Computed values

When AgSrAs in P42/mmc is calculated with PET-OMAD-S (machine-learned potential), the compression modulus is 38 GPa.